Simulation summary

With r2SCAN + Landauer transport, we obtain for Ni at the Σ5 (210)[001] symmetric tilt grain boundary of Rh (fcc) (on Rh sites, solute coverage 3.1 atoms/nm²) (remark: this method missed its lab check on pure metals' clean boundaries; what a magnetic solute adds depends strongly on the functional; the functionals differ on the solute's moment; may not be converged) an impurity-induced excess boundary resistance (resistance × area) of 0.109 fΩ m², a RA product of 0.417 fΩ m², a R̄ of 49.6 % and a Landauer conductance per unit area of 1.188 ×10¹⁵ S/m².

Calculations on Al at the Σ3 (110) twist grain boundary in bcc Mo (substituting for Mo, 1.19 solute atoms per nm²) with PBEsol + Landauer transport (remark: the same calculation in r2SCAN missed its lab check on pure metals' clean boundaries; the solute hardly binds there; the solute's site lies off the boundary plane; may not be converged) yield an impurity-induced excess boundary resistance (resistance × area) of 0.112 fΩ m², a RA product of 0.853 fΩ m², a R̄ of 50.5 % and a Landauer conductance per unit area of 0.5922 ×10¹⁵ S/m².